According to r2SCAN meta-GGA, Ca6Ga5Al (Cmmm, orthorhombic) has a resistivity times mean free path along worst axis of 13.7 ×10⁻¹⁶ Ω m².
According to r2SCAN meta-GGA, MnCo5 (Cmmm, orthorhombic) has a resistivity times mean free path along worst axis of 10.6 ×10⁻¹⁶ Ω m² and a spin polarisation of current of 57 %.